First-principles data

According to r²SCAN, the (1̄12) surface of AgCuSn₅Te₇ (P1) has an E_surf of 0.21 J/m².

At the HSE06 level, CsRb₃MgBr₆ (R3̄c) shows a calculated band gap Eg of 5.18 eV.